{"formula": "PdTeSe", "sg": "C2/m", "case": "under uniaxial strain of -1.5% in the [010] direction", "xc": "PET-OMat-S (machine-learned potential)", "energy relative to the unstrained structure [meV/atom]": 1.298, "uniaxial stress (tension positive) [GPa]": -1.139}
{"formula": "GaAlN2", "sg": "P3m1", "case": "+2% biaxial strain in the (0001) plane, other dimensions held", "xc": "GGA-PBE", "energy relative to the unstrained structure [meV/atom]": 12.52, "average in-plane stress (σxx + σyy)/2 (tensile > 0) [GPa]": 8.544}
{"formula": "SnSi₇C₈", "sg": "P3m1", "case": "shear strain of +3% between the [0001] and [11̄00] directions", "xc": "GGA-PBE", "energy relative to the unstrained structure [meV/atom]": 4.252, "τ_shear [GPa]": 4.057}
{"formula": "strontium hafnium ruthenium oxide (Sr₂HfRuO₆)", "sg": "C2/m", "case": "under biaxial strain of +2% in the (001) plane", "xc": "MACE-MPA-0 (machine-learned potential)", "energy relative to the unstrained structure [meV/atom]": 7.514, "average in-plane stress (σxx + σyy)/2 (tensile > 0) [GPa]": 4.523}
{"formula": "magnesium zinc oxide (Mg₃Zn₅O₈)", "sg": "P3m1", "case": "ε_biax = +2% in the (112̄0) plane, all other strains zero", "xc": "MACE-MPA-0+D3(BJ) (machine-learned potential)", "energy relative to the unstrained structure [meV/atom]": 8.447, "average in-plane stress (σxx + σyy)/2 (tensile > 0) [GPa]": 5.374}
{"formula": "cubic SrF2", "sg": "Fm-3m", "case": "-2% biaxial strain in the (110) plane", "xc": "GGA-PBEsol", "energy relative to the unstrained structure [meV/atom]": 5.896, "average in-plane stress (σxx + σyy)/2 (tensile > 0) [GPa]": -2.705}
{"formula": "Zn₃SeTe₂", "sg": "Cmc2₁", "case": "under biaxial strain of +3% in the (001) plane", "xc": "Stillinger-Weber (force field)", "energy relative to the unstrained structure [meV/atom]": 16.72, "average in-plane stress (σxx + σyy)/2 (tensile > 0) [GPa]": 3.269}
{"formula": "ZrTiSn2S8", "sg": "C2/m", "case": "-2.4% biaxial strain in the (001) plane", "xc": "PET-OMAD-S (machine-learned potential)", "energy relative to the unstrained structure [meV/atom]": 8.193, "average in-plane stress (σxx + σyy)/2 (tensile > 0) [GPa]": -2.646}
{"formula": "MgNiO2", "sg": "C2/m", "case": "+1.5% biaxial strain in the (001) plane, other dimensions held", "xc": "rigid-ion Morse (force field)", "energy relative to the unstrained structure [meV/atom]": 5.352, "average in-plane stress (σxx + σyy)/2 (tensile > 0) [GPa]": 5.821}
{"formula": "Sn₃GeS₈", "case": "2D sheet, ε = +3% along the shortest lattice translation, zero transverse strain", "xc": "GGA-PBEsol", "energy relative to the unstrained structure [meV/atom]": 7.011, "2D uniaxial stress σ (positive in tension) [N/m]": 2.070}
{"formula": "SrPbTi2O6", "sg": "Pmm2", "case": "-1.5% biaxial strain in the (010) plane", "xc": "GGA-PBEsol", "energy relative to the unstrained structure [meV/atom]": 4.696, "average in-plane stress (σxx + σyy)/2 (tensile > 0) [GPa]": -4.068}
{"formula": "MgZnSe2", "sg": "R3m", "case": "+0.75% biaxial strain in the (0001) plane", "xc": "DFT-LDA", "energy relative to the unstrained structure [meV/atom]": 0.763, "average in-plane stress (σxx + σyy)/2 (tensile > 0) [GPa]": 0.802}